Computed values

1. dehydrated amorphous SiO2 with strained, exposed Si sites and 1.4 free OH/nm², C atom (in C2H6Al; bonded to 3 H and Al; one of 2 alike) of reacted AlMe3 (split into C2H6Al (on O) and CH3 (on Si)), coverage 0.69 per nm²: HSE06 ΔSCF on r2SCAN+rVV10 geometries (remark: not checked against measurements; one small patch, and a learned potential made the glass; the surface is metastable, as it has a lower form; other products may be lower) C 1s photoelectron binding-energy shift ΔE_b, taking C bonded to 3 H and Al in gaseous (CH3)3Al as zero -0.51 eV